{"formula": "AuPS4", "sg": "P-1", "xc": "r²SCAN+rVV10", "electron mass (at 43° from c) [m_e]": 0.43, "electron mass (at 40° from the normal to the ab plane) [m_e]": 1.0, "electron mass (at 39° from b) [m_e]": 7.2}
{"formula": "K2CmF6", "sg": "Immm", "xc": "DFT (r2SCAN)", "sizes of spin moments (with spin-orbit coupling, Cm) [μB]": 5.38, "net spin moment (with spin-orbit coupling) [μB per formula unit]": 5.83}
{"formula": "BSe2Th3", "sg": "C2/m", "xc": "r²SCAN+rVV10", "states at the Fermi level per eV per atom of its element (Th 6d)": 0.44, "states at the Fermi level per eV per atom of its element (Th 5f)": 0.22, "states at the Fermi level per eV per atom of its element (B 2p)": 0.10, "states at the Fermi level per eV per atom of its element (Se 4p)": 0.045}
{"formula": "BaSb2Sn", "sg": "I4/mcm", "xc": "r²SCAN+rVV10", "calculated band gap [eV]": 0.0}